First-principles data

Formula	Symmetry	Method	σ_abs/V for a small spherical nanoparticle in water at λ = 400–700 nm [μm²/μm³]	σ_abs/V for a small spherical nanoparticle in water at λ = 700–1350 nm [μm²/μm³]
Mg2PdPt	I4/mmm	DFT (r2SCAN)	23	3.8